{"compound": "Pb2BiAsF4", "space_group": "P3m1", "method": "HSE06", "calculated energy gap [eV]": 1.37}
{"compound": "wolframite-type ZnWO4(010)", "method": "r²SCAN", "ionization energy [eV]": 7.46}
{"compound": "SrCa3Al3Si5", "space_group": "P3m1", "method": "r²SCAN", "logarithmic moment ω_log of the Eliashberg spectral function at the r2SCAN level [meV]": 12.6, "clean-limit London penetration depth (r2SCAN) [nm]": 70, "clean-limit coherence length (r2SCAN) [nm]": 60, "superconducting gap variation over the Fermi surface (r2SCAN) [%]": 62, "r2SCAN-calculated λ × mean-squared phonon energy [meV²]": 315}
{"compound": "Pr3Os4Al12", "space_group": "P63/mmc", "method": "r²SCAN", "ρ [g cm⁻³]": 7.55, "signed distance to the hull of all other phases (positive above) [meV per atom]": -25, "N(E_F) [per eV per atom]": 0.41}